Calculated properties

Calculations on MgCd2Se2S in Cmc21 with r2SCAN+rVV10 yield a net spin moment of 0.00 μB/atom.